α-cristobalite SiO2(101) with 4.9 single silanols per nm², etch step (*O)2(*S)SiF + HF(g) + HF(g) → (*O)(*S)SiF2 + *OH + HF(g) (HF breaking the Si-O back bond, with a second HF as the proton's relay; S in place of one of the site's O neighbours), 1.63 nm² cell; HSE06-D3(BJ)//r2SCAN+rVV10 (remark: not checked against measurements; a better way to the gas may need less); product desorption energy: 0.60 eV